| formula | symmetry | system | method | remark | surface energy σ [J/m2] |
|---|---|---|---|---|---|
| Ni3Fe(100) surface | I4/mmm | film 3.5 angstroms in thickness | PBEsol | doubtful: it includes the strain energy of another functional's geometry | 2.94 |